First-principles data

GaAl(10-10) surface (R-3m, rhombohedral), slab thickness = 5.0 Å | DFT-PBEsol | specific surface energy: 0.69 J/m2
GeSi2N4 (P21/m, monoclinic), neutral missing N atom (VN) (site 4 of 4), 28-atom cell, μi = μi(pure element) | DFT-PBE (remark: doubtful) | formation energy: 4.29 eV
GeBi2Te4 (R-3m, rhombohedral) | r²SCAN+rVV10 | calculated band gap: 0.72 eV; vs observed: band gap 0.2 eV (0 K)
Hf2ZrTiCl12 (P-31m, trigonal) | PBE+D3(BJ) (remark: doubtful: the k-mesh, or the interpolation on it, may be too coarse) | near-EF spin polarization: 48.62 % | largest atomic spin magnetic moment: 0.604 Bohr magnetons
H4MnO2Cl2 (C2/m, monoclinic) | DFT (LDA) (remark: doubtful: it includes the strain energy of another functional's geometry) | ΔEf: -1.17 eV atom⁻¹; vs observed: formation enthalpy -261 kcal/mol (298 K)
ZrSiO4(110) surface (I41/amd, tetragonal), slab thickness = 7.0 Å | DFT-PBEsol (remark: doubtful: it includes the strain energy of another functional's geometry) | specific surface energy: 1.42 J/m2
B2 FeRh(110) surface (Pm-3m, cubic), slab thickness = 12.6 Å | WC (remark: doubtful: it includes the strain energy of another functional's geometry) | specific surface energy: 2.22 J/m2
moganite (SiO2), (001) facet, slab thickness = 3.4 Å | DFT-PBEsol | calculated band gap: 4.73 eV; vs observed: bulk SiO2 (amorphous, fused silica): band gap 9.0 eV (298 K)